Calculated properties

## GaSe₂ [P1̄], two-dimensional crystal, 4-layer stack
HISS results
conduction band minimum below the vacuum level: 3.83 eV

## In₂Pd [Fm3̄m]
DFT-PBEsol results
E_f: -0.41 eV/atom

## RhNi5Cu6 [P2/m], (001) surface, 18.4 Å film
DFT-HSE06 results
remark: doubtful: the cells may be in different spin or electronic states, so their differences needn't come from the stated change
spin polarization ratio near the Fermi energy: 27.73 %
largest single-site spin moment (m_max): 1.008 μB

## PtTaS₂Se₂ [Cm]
BEEF-vdW results
E_f: -0.58 eV/atom

## ErRu2Si2 [I4/mmm]
DFT-r2SCAN results
mean density of states in a window of roughly ±0.2 eV centred on EF: 1.036 states/eV per atom
spin polarization ratio near the Fermi energy: -56.93 %
largest single-site spin moment (m_max): 2.863 μB
measured: ordered moment = 6.6 μB (for Er)

## Al₄Ga₃P₆As [R3m], neutral Al_{Ga} (next to 1 As and 3 P), 42 atoms/cell
DFT-HSE06 results
theoretical widest band gap in the vicinity of the Fermi level: 1.835 eV
theoretical occupied-unoccupied gap: 1.835 eV

## Al₂SSe₂ [I4₁md], neutral V_{Al}, 30 atoms/cell
DFT-r2SCAN results
mean radial displacement of the defect's first coordination shell (positive outward): -0.303 Å
greatest distance moved by any host atom: 0.997 Å

## Sn₇Nb₁₀ [P3̄1m], Ga_{Sn} (6-fold site), substitution level 1/14
DFT-PBEsol results
mean density of states in a window of roughly ±0.4 eV centred on EF: 0.626 states/eV per atom